Simulation summary

ordered AlTe$_{0.5}$Se$_{0.5}$ in R3m, #160; PBE+D3(BJ) (remark: doubtful); total (electronic + ionic) dielectric constant: 9.5
stishovite (silicon(IV) oxide), +1.2% uniaxial strain along [110]; PBEsol; total (electronic + ionic) dielectric constant: 11.4 [observed: unstrained SiO2 (amorphous, vitreous silica): static permittivity = 3.8 (293 K)]
wurtzite ZnSe in P63mc; r2SCAN; total (electronic + ionic) dielectric constant: 9.3 [observed: ZnSe (zincblende, F-43m): static permittivity = 9.2]
Mg2CdZnO4 in P3m1; LDA (remark: doubtful); total (electronic + ionic) dielectric constant: 7.8